Relaxed structures from a DFT study of the gas-phase protolysis RhCl3 + HBr → RhBrCl2 + HCl

They can include metastable forms and fragments. Learned potentials proposed many of the starting structures.

The products' complex (1 Br, 3 Cl, 1 H and 1 Rh atoms, singlet), relaxed in ωB97X-D3(BJ):
6
pbc="F F F"
Rh -0.466 -0.573 -0.208
Cl -2.459 -0.715 -1.1
Cl 0.147 1.29 -1.198
Cl 1.876 -0.694 0.615
Br -1.208 0.24 1.829
H 2.111 0.454 0.062

The reactants' complex (1 Br, 3 Cl, 1 H and 1 Rh atoms, singlet), relaxed in ωB97X-D3(BJ):
6
pbc="F F F"
Rh -0.238 -0.668 0.323
Cl 0.966 -0.262 -1.467
Cl -0.973 -2.631 -0.32
Cl -2.1 0.407 -0.056
Br 0.817 1.451 1.368
H 1.528 1.703 0.152
